We ran HSE06 on a magnesium-on-aluminum substitution adjacent to an oxygen-on-nitrogen substitution in wurtzite AlN (charge +1, spin 1/2, about Cs symmetry, nucleus: Al with 4 N at 1.89 Å, 2.89 Å from the atom with the most spin) (remark: rough, as it's sensitive to the k-mesh; the isotropic part lacks core polarization) and found that its ²⁷Al Fermi contact coupling A_iso is 8.22 MHz and its axial part b of the aluminum-27 hyperfine interaction (A∥ = A_iso + 2b) is 0.44 MHz.